Mg4ZnCdSe6 in C2/m / HSE06 / bulk modulus B: 68 GPa
NbIr3Si4 in R3 / HSE06 / bulk modulus B: 169 GPa
WV3N4 in P3m1 / PBEsol / bulk modulus B: 268 GPa
Al5P3As2 in Imm2 / PET-MAD-S 1.6+D3(BJ) (machine-learned potential) / bulk modulus B: 77 GPa
Ca2ZnO3 in C2/m / PBEsol / bulk modulus B: 131 GPa
Rb3KI4 in Cmmm / PET-OMat-S (machine-learned potential) / bulk modulus B: 10 GPa
Pd2NiRu5 in I4/mmm / PET-OMat-S (machine-learned potential) / bulk modulus B: 243 GPa
LaReSi2 in Cmcm / SevenNet-0 (machine-learned potential) / bulk modulus B: 105 GPa
HfZrSnTe6 in P3m1 / optB88-vdW / bulk modulus B: 26 GPa
Ta5Al in Cmmm / PET-OMat-S (machine-learned potential) / bulk modulus B: 174 GPa
MgZn4S4Te in R3m / PET-MAD-S 1.6+D3(BJ) (machine-learned potential) / bulk modulus B: 66 GPa
Pt4Cu3 in R3 / EAM (force field) / bulk modulus B: 210 GPa
antiperovskite Sc3InC in Pm-3m / PET-OMAD-S (machine-learned potential) / bulk modulus B: 99 GPa
ErSeF in P4/nmm / SevenNet-0 (machine-learned potential) / bulk modulus B: 87 GPa
Ca2ScTaO6 in R-3 / PBEsol / bulk modulus B: 161 GPa
SrCaF2 in R-3m / LDA / bulk modulus B: 57 GPa
TiCo2Al3 in P4/mmm / PBEsol / bulk modulus B: 159 GPa
Ta7Cr in Cmmm / HSE06 / bulk modulus B: 204 GPa
TaNbCu3Al3 in P4mm / PBEsol / bulk modulus B: 147 GPa
Mg4GeSiO8 in P3m1 / rigid-ion Morse (force field) / bulk modulus B: 110 GPa
Ni3B in R-3c / HSE06 / bulk modulus B: 205 GPa
MgY3N in Pm-3m / WC / bulk modulus B: 78 GPa
InGaSe2 in R-3m / PET-OMAD-S (machine-learned potential) / bulk modulus B: 51 GPa
YHfB4 in P6/mmm, (1,1) superlattice / PBEsol / bulk modulus B: 212 GPa
MnVFe10 in C2/m / PET-OMat-S (machine-learned potential) / bulk modulus B: 153 GPa
Cr2InB in P6_3/mmc / PBEsol / bulk modulus B: 164 GPa
TiIr2 in Cmmm / PBEsol / bulk modulus B: 293 GPa
BaPdNiSi in R3m / PBEsol / bulk modulus B: 72 GPa
Mg4SSe2Te in P-4m2 / LDA / bulk modulus B: 50 GPa
BeHgS2 in P-4m2 / LDA / bulk modulus B: 82 GPa
Sc4InGeC2 in P-6m2 / SevenNet-l3i5 (machine-learned potential) / bulk modulus B: 92 GPa
VPd2Cu in P4/mmm / SevenNet-l3i5 (machine-learned potential) / bulk modulus B: 138 GPa